RPA@r²SCAN gives Ga2Al2N3P in Cm an energy of formation of -0.7 eV/atom.
LAK gives V2TiSiC4 in P3m1 (remark: doubtful: it includes the strain energy of another functional's geometry) an energy of formation of -0.1 eV/atom.
PET-OMat-S (machine-learned potential) predicts that LaRu2GeP in I4mm has an energy of formation of -0.9 eV/atom.
DFT-r2SCAN predicts that LaAg3Si2 in Cmmm has an energy of formation of -0.2 eV/atom.
DFT-PBEsol gives Y2NiZn in Fm-3m an energy of formation of -0.3 eV/atom.
PET-MAD-S 1.6+D3(BJ) (machine-learned potential) predicts that Ti4Pt4In2BiSb in I-4 has an energy of formation of -0.8 eV/atom.
DFT-PBEsol gives ordered KBr0.25Cl0.75 in Imm2 an energy of formation of -1.9 eV/atom.
DFT-r2SCAN gives RbZnSbI6 in P312 an energy of formation of -0.9 eV/atom.
optB88-vdW predicts that Ti4CN3 in Pmmm has an energy of formation of -1.7 eV/atom.
DFT-HSE06 gives MnN in P-62m (remark: doubtful) an energy of formation of 0.2 eV/atom.
HSE06+D3(BJ) predicts that V2TiMoS8 in Pmm2 has an energy of formation of -1.2 eV/atom.
r²SCAN+SOC gives HfTaSi2CGe3 in Cm an energy of formation of 0.1 eV/atom.